First-principles data

m-hafnium(IV) oxide, La–Nb complex (La_Hf–Nb_Hf), charge +2, spin 1, about C1 symmetry, nucleus: O with 3 Hf at 2.13 to 2.16 Å, 1 O at 2.36 Å and 1 La at 2.37 Å, 2.36 Å from the atom with the most spin by HSE06 hybrid DFT (remark: the sign means little, as η is near 1) → ¹⁷O quadrupolar coupling constant C_Q -0.63 MHz, electric field gradient asymmetry parameter 0.95
monoclinic zirconium(IV) oxide, Ag-for-Zr substitution, charge -2, spin 1/2, about C1 symmetry, nucleus: O with 3 Zr at 2.09 to 2.22 Å and 1 Ag at 2.12 Å, 2.12 Å from the atom with the most spin by r2SCAN on HSE06 geometries → ¹⁷O quadrupolar coupling constant C_Q -1.70 MHz, Voronoi spin population of the atom 0.086 electrons
α-aluminum(III) oxide, C–vacancy complex (C_Al–V_Al), charge +3, spin 5/2, about C1 symmetry, nucleus: O with 3 Al at 1.86 to 1.94 Å, 8.9 Å from the atom with the most spin, mean of 2 alike by r2SCAN on HSE06 geometries → ¹⁷O quadrupolar coupling constant C_Q -11.1 MHz, Voronoi spin population of the atom 0.686 electrons
hafnium zirconate (Pc), W–vacancy complex (W_Hf–V_Zr), polar orthorhombic phase, Hf and Zr in alternate (001) planes, charge -1, spin 1/2, about C1 symmetry, nucleus: O with 2 Hf at 2.16 to 2.29 Å, 2 Zr at 2.18 to 2.27 Å and 1 O at 2.22 Å, 2.22 Å from the atom with the most spin by r2SCAN on HSE06 geometries (remark: this charge is never the stable one) → ¹⁷O quadrupolar coupling constant C_Q -2.52 MHz, Voronoi spin population of the atom 0.176 electrons